HSE run on HfZrO4 (space group Pc), La on Hf's site next to W on Hf's site, polar orthorhombic phase, Hf and Zr in alternate (001) planes, charge -2, spin 3/2, about C1 symmetry, nucleus: W with 6 O at 2.07 to 2.19 Å, part of the defect and with the most spin (remark: transition-metal guests' couplings missed their lab check; much of the isotropic part may be the PAW potential's error; the PAW potential made test molecules' isotropic parts too large; the orbital term is left out, and may be large; the isotropic part lacks core polarization; in a test radical the isotropic part was over 25% off the all-electron value) finished: isotropic ¹⁸³W hyperfine coupling a = -138 MHz